Calculated properties

- α-quartz SiO$_2$ (P3$_2$21), substitutional Fe on the Si site, charge -1, spin 5/2, about C2 symmetry, nucleus: O with 2 Si at 1.60 to 1.62 Å, 4.34 Å from the atom with the most spin, mean of 2 alike: DD-PBE0 on HSE06 geometries isotropic ¹⁷O hyperfine coupling a -0.71 MHz, axial ¹⁷O hyperfine coupling b (A∥ = a + 2b) -0.19 MHz, quadrupole coupling eQVzz/h of ¹⁷O -5.33 MHz, net spin on the atom (in its Voronoi cell) 0.003 electrons
- clean Ru(0001), reaction phenol → OPh* + H* (by O-H scission), 1.01 nm² of surface per supercell: r2SCAN+rVV10 (remark: this method missed its lab check on barriers) activation barrier (from the adsorbed state) 0.41 eV, transition-state energy (relative to the separated reactants) -2.51 eV